## ordered ZnS0.8Te0.2 (I-4, no. 82)
PET-OMat-S+D3(BJ) (machine-learned potential) results
frequency of the lowest Γ-point optical mode (negative values denote imaginary frequencies): 77.22 cm^-1
mean phonon thermal conductivity κph at a temperature of 300 K: 15.27 W/m·K
κL (⊥ c, 300 K): 15.94 W/m·K
c-axis component of the lattice thermal conductivity tensor at 300 K: 13.93 W/m·K
average lattice thermal conductivity of the isotopically pure crystal at 300 K: 16.59 W/m·K

## w-BN (P63mc), +3.38% shear strain between [1-100] and [11-20]
HISS results
frequency of the lowest Γ-point optical mode (negative values denote imaginary frequencies): 499.4 cm^-1